DFT results

With DFT-PBEsol, we obtain for VPdS2 (space group P-6m2) a lowest optical phonon at the zone centre (negative if imaginary) of 105.3 cm⁻¹, a resistivity from phonons at 300 K (along c) of 58.73 μΩ cm, an electron-phonon coupling constant λ of 0.428 and an electrons' mean free path at 300 K of 6.287 nm. Calculations on orthorhombic Ag2SiTe3 (space group Imm2) with DFT-HSE06 (remark: doubtful: it includes the strain energy of another functional's geometry) yield a formation energy of -0.14 eV/atom. Calculations on trigonal MoVSe3Te (space group P3m1) (on the lattice of TaMoSe3Te) with vdW-DF2 yield a density of states within about 0.2 eV of the Fermi level of 0.243 states/eV per atom, a spin polarisation near the Fermi level of 27.21 % and a largest spin moment on one atom of 1.143 μB. Calculations on monoclinic HfTe2S (space group P21/m) with DFT (LDA) yield a density of states within about 0.2 eV of the Fermi level of 0.220 states/eV per atom. Calculations on rhombohedral Ga5InB2Sb8 (space group R3m) with AM05 yield a computed band gap of 0.00 eV. With DFT-PBEsol, we obtain for trigonal GaIn5As2Sb4 (space group P3m1) a formation energy of -0.08 eV/atom. With vdW-DF-cx, we obtain for trigonal SnHf3Se8 (space group P-3m1) (remark: doubtful: it includes the strain energy of another functional's geometry) an energy of mixing from SnSe2 and HfSe2 in the P-3m1 structure of 39.25 meV/atom. Calculations on NiAs-type CuSn (-1% biaxial strain in the (0001) plane) with PET-MAD-S 1.6 (machine-learned potential) yield a lowest optical phonon at the zone centre (negative if imaginary) of 103.6 cm⁻¹. With DFT-r2SCAN, we obtain for trigonal Zn3Be3S5Se (space group P3m1) (+2% biaxial strain in the (0001) plane) a strain normal to the (0001) plane of -0.939 %. Calculations on orthorhombic SnAu2SSe2 (space group Cmc21) with DFT-HSE06 yield a computed band gap of 1.89 eV. With DFT-r2SCAN, we obtain for tetragonal Al2TeSe4 (space group I4/m) a mean electron effective mass of 0.72 m_e. With DFT-HSE06, we obtain for Cu2GaAlSe4 (space group I-42m) a computed smallest direct gap of 1.370 eV and a hole mass (harmonic mean over directions) of 0.345 m_e.